monoclinic AgZnInTe$_3$ [Cm, no. 8] by r²SCAN → mass density 5.77 g cm⁻³, signed distance to the hull of all other phases (positive above) 15 meV atom⁻¹, atomisation energy per atom 2.68 eV per atom
tetragonal Nb$_4$CoSi [P4/mcc, no. 124] by PBEsol → mass density 8.14 g cm⁻³, signed distance to the hull of all other phases (positive above) 28 meV atom⁻¹, DOS at E$_F$ 0.95 per eV per atom
rhombohedral K$_6$Li$_2$MnW$_6$O$_{24}$·12H$_2$O [R$\bar{3}$m, no. 166] by r2SCAN+U+rVV10 → mass density 3.95 g cm⁻³, signed distance to the hull of all other phases (positive above) 6 meV atom⁻¹
tetragonal zircon bismuth vanadate [I4$_1$/amd, no. 141] by r²SCAN → mass density 6.26 g cm⁻³, signed distance to the hull of all other phases (positive above) -61 meV atom⁻¹, atomisation energy per atom 5.17 eV per atom [lab value: density = 6.25 g/cm³ (dreyerite, X-ray)]